[DFT-PBEsol] gallium aluminum arsenide (Ga4Al3As7) (space group C2), C2-type order, 48% pairs of dissimilar atoms: density ρ = 4.559 g cm⁻³, mean nearest-neighbor separation = 2.461 angstrom, unit cell dimension a = 12.72 angstrom, lattice parameter b = 5.689 angstrom, unit-cell parameter c = 8.991 angstrom, angle between the a and c axes of the conventional cell = 98.12 deg
[DFT-PBEsol] Co2TaAl intermetallic (space group P4/mmm): ΔH_f = -0.4 eV/atom
[DFT-PBEsol] HgK2SiSe4 (space group I-42m), lattice parameters set to K2HgGeSe4 values: compression modulus = 22 GPa
[HISS] TaPd (space group R-3m): aggregate compressional wave velocity V_P = 4.358 km/s, transverse elastic wave velocity in the polycrystal = 1.884 km/s, Debye temperature from elastic constants = 249.9 K
[DFT-HSE06] MgPd6Ga intermetallic (space group P4/mmm): compression modulus = 148 GPa
[DFT (LDA)] manganese tin selenide (Mn2SnSe4) (space group I-42m): largest atomic spin magnetic moment = 3.567 μ_B, reciprocal of the direction-averaged inverse hole effective mass = 1.065 m_0
[DFT-PBEsol] Pt4In3Ga intermetallic (space group I4/mmm): ΔH_f = -0.4 eV/atom
[DFT-r2SCAN] Nb2Co3Al3 (space group P4mm), +0.75% uniaxial strain along [110]: mean strain normal to the load axis = -0.183 %
[DFT-r2SCAN] hafnium vanadium nickel silicide (HfV2NiSi4) (space group Pm): mean bond length between the V site and its 9 nearest neighbours = 2.644 angstrom
[DFT-HSE06] Cr2CuIO6 (space group R3): net magnetic moment μ = 0.6 μB per atom
[SOGGA11] sodium neptunium oxide (Na5NpO6) (space group C2/m), biaxially strained by +2.25% in the (100) plane: mean high-frequency relative permittivity = 2.977, mean long-wavelength refractive index = 1.726
[mTASK] cesium manganese fluoride (CsMnF6) (space group R-3m): net magnetic moment μ = 0.2 μB per atom